formula; case; method; remark; ΔE relative to wurtzite [meV per formula unit]
rock salt AlN with Be on 25% of the cation sites and Ge on 25% of the cation sites; stress-free, one quasi-random Al24Be12Ge12N48 cell; r2SCAN+rVV10; this method missed its lab check; 593.2